crystal, space group, method, result
LaTc2Ge2, I4/mmm, r²SCAN, V/N 19.4 Å^3/atom
"Im-3m Na(100) on Fd-3m LuRh2(100), fit 4", -, r2SCAN+rVV10, separation work 1.54 J m-2; shortest interfacial contact distance 2.83 Å; Φ(Na) − Φ(LuRh₂) -1.83 eV
cubic InSb(110) on tetragonal Ga₂AsP(100) [zincblende (110)], -, r2SCAN+rVV10 with HSE06 band edges, valence-band edge of InSb above that of Ga₂AsP 0.502 eV; conduction-band edge of InSb above that of Ga₂AsP -1.17 eV
Na/Si(111) Schottky junction, -, r²SCAN, interface energy per unit area 0.182 J m-2